First-principles data

(100) AgAl₃ surface (space group P4/nmm), 10.1 Å slab by PET-MAD-S 1.6 (machine-learned potential) => surface energy γ 1.14 J m-2
(101) tetragonal triuranium silicide surface, 4.8 Å slab by HSE03 (remark: doubtful: it includes the strain energy of another functional's geometry) => surface energy γ 1.67 J m-2
MgC₂ (magnesium acetylide) (space group P4₂/mnm), (100) slab, 3.9 Å slab by PET-OMAD-S (machine-learned potential) => surface energy γ 1.12 J m-2
(0001) Ag₈Cu surface (space group R3̄), 6.9 Å slab by DFT (PBEsol) => surface energy γ 1.00 J m-2
(101̄1) CaPt₆B₂ surface (space group P6/mmm), 14.4 Å slab by DFT (r2SCAN) => surface energy γ 1.75 J m-2
(110) NbCu₂Zn₃ surface (space group P4/mmm), 8.0 Å slab by DFT-LDA (remark: doubtful: it includes the strain energy of another functional's geometry) => surface energy γ 2.24 J m-2
(112̄0) PdAg surface (space group P6̄m2), 5.6 Å slab by r²SCAN-L => surface energy γ 1.31 J m-2
Nb5VW4 (space group P4/mmm), (110) surface, 9.0 Å film by hybrid DFT (HSE06) (remark: doubtful: it includes the strain energy of another functional's geometry) => surface energy γ 2.83 J m-2
(110) MgScNi surface (space group P4/mmm), 9.0 Å slab by DFT-LDA (remark: doubtful: it includes the strain energy of another functional's geometry) => surface energy γ 1.31 J m-2
MnFeGe (space group Pnma), (001) surface, 11.2 Å film by DFT (PBEsol) => surface energy γ 2.10 J m-2
(010) In₅PAsSb₃ surface (space group Imm2), 8.9 Å slab by DFT (r2SCAN) => surface energy γ 0.47 J m-2
Co4PdAl5 (space group P4/mmm), (101) surface, 11.0 Å film by BEEF-vdW (remark: doubtful: it includes the strain energy of another functional's geometry) => surface energy γ 2.51 J m-2
ZnTe (zinc telluride) (space group P6₃mc), (101̄0) slab, 11.1 Å slab by DFT (r2SCAN) => surface energy γ 0.38 J m-2 [measured: ZnTe (F-43m): surface energy = 0.56 J/m² ((110) face, fracture energy, fracture experiments)]
(010) Sc₅SbSe₄ surface (space group Immm), 9.7 Å slab by DFT (r2SCAN) => surface energy γ 0.93 J m-2
BiGaTeO6 (space group P312), (11-20) surface, 5.2 Å film by TM (remark: doubtful: it includes the strain energy of another functional's geometry) => surface energy γ 1.20 J m-2
ZrTiB4 (space group P6/mmm), (11-20) surface, 9.3 Å film by HSE12s (remark: doubtful: it includes the strain energy of another functional's geometry) => surface energy γ 4.11 J m-2
Y3PSb2 (space group I4/mmm), (100) surface, 8.4 Å film by r²SCAN+rVV10+SOC (remark: doubtful: it includes the strain energy of another functional's geometry) => surface energy γ 1.28 J m-2
(100) Nb₂S surface (space group P4/nmm), 5.0 Å slab by DFT (r2SCAN) => surface energy γ 1.88 J m-2
(001) Pb₂RuBiO₆ surface (space group P2₁/c), 12.5 Å slab by SevenNet-l3i5 (machine-learned potential) (remark: not the ground state) => surface energy γ 0.48 J m-2
(100) ZrPdSn surface (space group Pnma), 13.0 Å slab by DFT (PBEsol) => surface energy γ 1.64 J m-2
(100) La₂SnO surface (space group P4/nmm), 9.4 Å slab by r²SCAN+D3(BJ) => surface energy γ 1.14 J m-2
(100) CaZn₂GaSi surface (space group I4̄m2), 4.0 Å slab by PET-OMat-S (machine-learned potential) => surface energy γ 0.68 J m-2
(110) Rh₈Ni surface (space group I4/mmm), 22.5 Å slab by HSE03 (remark: doubtful: it includes the strain energy of another functional's geometry) => surface energy γ 2.55 J m-2
(100) Ru₄NiSi₅ surface (space group C2/m), 11.7 Å slab by PET-OMat-S (machine-learned potential) => surface energy γ 1.37 J m-2